formula & symmetry & system & method & average Poisson strain [%] \\
\hline
Zn3STe2 & P3m1, no. 156 & ε_[1-100] = -0.5%, uniaxial & HSE & 0.147 \\